Simulation summary

NiRh2O4 (Imma)
functional: r²SCAN+U
formation enthalpy: -1.01 eV atom⁻¹

BeCO3 (Pma2)
functional: r2SCAN meta-GGA
formation enthalpy: -2.05 eV atom⁻¹
lab value: BeCO3 (phase not stated): formation enthalpy = -1025.1 kJ/mol (298.15 K)

Co2WTiSi2 (I-42d, No. 122)
functional: HSE06 hybrid DFT
calculated min. direct gap: 1.55 eV

MoAgF6 (P-1, No. 2)
functional: r²SCAN+U
density ρ: 4.26 g/cm^3
E_compound − E_competing phases: -39 meV per atom

V2RhIr (Pmmm)
functional: r2SCAN meta-GGA
largest local moment: 0.38 Bohr magnetons
saturation magnetisation μ_0M_s: 0.00 T
unsigned degree of spin polarisation at EF: 0.0 %
lowest energy among non-FM spin configurations, referenced to FM: -2 meV per magnetic atom

Li5CaMgBi3 (Cm)
functional: HSE06 hybrid DFT
calculated bandgap: 1.21 eV

BiPbAsTe (R3m, No. 160)
functional: r²SCAN+rVV10
density ρ: 8.34 g/cm^3
E_compound − E_competing phases: 48 meV per atom
cohesion energy: 3.02 eV atom⁻¹

TaMnF6 (P-1, No. 2)
functional: r²SCAN+U
density ρ: 4.91 g/cm^3
E_compound − E_competing phases: 75 meV per atom